Simulation summary

With LAK on r2SCAN geometries, we obtain for an O atom (bonded to 1 In and 2 Ga; 3.91 Å from the defect) at interstitial H (charge +1; as a hydroxyl; nearest metals Ga at 2.5 Å, Ga at 2.6 Å, In at 2.7 Å, Ga at 3.2 Å and Ga at 3.4 Å) in amorphous InGaO_x (In/Ga = 1/5) (remark: such values missed their lab check; a learned potential made the glass; includes a lasting rearrangement of the glass) a ¹⁷O quadrupole coupling constant (C_Q) of 4.17 MHz.